crystal	space group	system	method	remark	highest-frequency Γ mode without LO–TO splitting [cm-1]
Mn₅Ni	P6̄2m, #189	-	MEAM (force field)	without LO-TO splitting	239
CsLaSSe	R3m, #160	-	PBEsol	without LO-TO splitting	213
CF₅NS₂	P1̄, #2	at 4 GPa	MACE-MPA-0+D3(BJ) (machine-learned potential)	without LO-TO splitting	1904
In3GaSe2S2	Cm	at 3 GPa	rVV10	without LO-TO splitting	278
Pb₂SnI₆	C2/m, #12	-	r²SCAN+rVV10	without LO-TO splitting	126
KLuPo₂	P6₃/mmc, #194	-	PBEsol	without LO-TO splitting	145
molybdenum dinitride	P6₃/mmc, #194	at 20 GPa	r²SCAN	without LO-TO splitting	1226
Ga2Al3As5	Cm	at 1 GPa	r²SCAN	without LO-TO splitting	377